Calculated properties

compound & space group & experiment & method & G [GPa] & elastic modulus (E) [GPa] \\
\hline
Zr3Mn2GaN & Fd-3m & - & DFT-r2SCAN & 92 & 222 \\
tetragonal Al₂CoV & P4/mmm, No. 123 & - & DFT-r2SCAN & 104 & 256 \\
Th3IrO4H5 & P4/mbm & - & r²SCAN+rVV10 & 53 & 142 \\
Al2(P2O6)(O2) & P-1 & Al2(P2O6)(O2) (α-quartz type, P3121): shear modulus = 33.02 GPa (298 K, Hill average from single-crystal constants, ultrasonic pulse) & DFT-r2SCAN & 25 & 56 \\
tetragonal Pd₅VSe & P4/mmm, No. 123 & - & DFT-PBEsol & 53 & 142 \\
hexagonal Ir₄PbTe₃ & P6₃/mmc, No. 194 & - & DFT-r2SCAN & 40 & 110 \\
Ti10Mn7C2 & I4/mmm & - & DFT-r2SCAN & 67 & 167 \\
orthorhombic In₂Ca & Imma, No. 74 & - & DFT-r2SCAN & 19 & 51 \\
tetragonal GaCoMn₂ & P4₂/mnm, No. 136 & - & DFT-r2SCAN & 73 & 181 \\
PtTh2H3O2 & Immm & - & r²SCAN+rVV10 & 48 & 129 \\
orthorhombic Ni₂CoV₃Si₃ & Amm2, No. 38 & - & DFT-r2SCAN & 126 & 310 \\
rhombohedral MoFeO₃ & R-3, No. 148 & - & r²SCAN+U & 75 & 201 \\